Computed values

compound & space group & functional & B$_{0}$ [GPa] \\
\hline
Zr$_{4}$CN$_{3}$ & R$\bar{3}$m, #166 & r2SCAN & 253 \\
La$_{3}$Co$_{4}$Si$_{4}$ & I$\bar{4}$3m, #217 & r2SCAN & 104 \\
Sr2TeF2 & I4/mmm & r2SCAN & 51 \\
GdIrCu & Imma, #74 & r2SCAN & 149 \\
La$_{2}$Ni$_{4}$CuGe$_{3}$ & P4mm, #99 & r2SCAN & 109 \\
ScRuB2 & Pnma & r2SCAN & 217 \\
B20 RuGe & - & PBEsol & 197 \\
Ti4NbN5 & I4/m & r2SCAN & 302 \\
MgGa$_{2}$SnN$_{4}$ & Pmn2$_{1}$, #31 & r2SCAN & 162 \\
Zr$_{3}$SnO$_{8}$ & P$\bar{4}$3m, #215 & r2SCAN & 224 \\
La2ZrO5 & Pnma & r2SCAN+rVV10 & 148 \\
KAsO3 & P-1 & r2SCAN & 23 \\
TiNi3Al2 & P-3m1 & r2SCAN+rVV10 & 183 \\
Sr$_{16}$CdCo$_{7}$Te$_{8}$O$_{48}$ & P$\bar{1}$, #2 & r2SCAN+U & 137 \\
YCu$_{4}$Ge$_{2}$ & P4$_{2}$/mnm, #136 & r2SCAN & 120 \\
NdGa & Cmcm & PBEsol & 59 \\
ZnGa$_{2}$SiSb$_{4}$ & I$\bar{4}$2m, #121 & r2SCAN+rVV10 & 58 \\
Sr$_{5}$Ge$_{2}$N$_{6}$ & C2/c, #15 & r2SCAN+rVV10 & 85 \\
Nb$_{3}$W & Fm$\bar{3}$m, #225 & r2SCAN & 208 \\
ordered Hg$_{0.4}$Cd$_{0.4}$Zn$_{0.2}$Te & I$\bar{4}$m2, #119 & r2SCAN+rVV10 & 45 \\
Na$_{2}$CaP$_{2}$O$_{7}$ & P$\bar{1}$, #2 & r2SCAN & 50 \\
Zr$_{5}$Sn$_{3}$C & P6$_{3}$/mcm, #193 & r2SCAN & 120 \\
Zn3P2S8 & C2 & r2SCAN & 27 \\
L12 TiZn$_{3}$ & Pm$\bar{3}$m, #221 & r2SCAN & 112 \\
Zr5C4 & I4/m & PBEsol & 194 \\
HfNb2C2 & R-3m & r2SCAN & 236 \\
Mg$_{3}$NiGa$_{3}$ & C2/m, #12 & r2SCAN & 67 \\
Gd5Pb3 & P63/mcm & r2SCAN+rVV10 & 59 \\
Ti$_{2}$SiN & P6$_{3}$/mmc, #194 & r2SCAN & 194 \\
Sr$_{5}$Ag$_{2}$ & C2/c, #15 & r2SCAN & 18 \\
Ca$_{2}$NiO$_{3}$Br & P4/nmm, #129 & r2SCAN+U+rVV10 & 56 \\
URu2Zn & P4/mmm & PBEsol & 218 \\